monoclinic InAl2GaO6 (Cm, #8) by PBE+D3(BJ) (remark: doubtful) → hole mass (harmonic mean over directions) 4.558 m_e
MnSb2F12 (P-1) by rVV10 (remark: doubtful) → hole mass (harmonic mean over directions) 4.612 m_e
monoclinic Sn2PbBaF8 (C2/m, #12) by DFT-LDA → hole mass (harmonic mean over directions) 2.584 m_e
ZnSiN2 (P3m1) by PBEsol+U (remark: doubtful) → hole mass (harmonic mean over directions) 0.672 m_e